Computed values

DFT-r2SCAN predicts that Pt on C's site in 3C-SiC in F-43m (neutral) has a distance of the platinum atom from its nominal lattice position of 0.44 Å.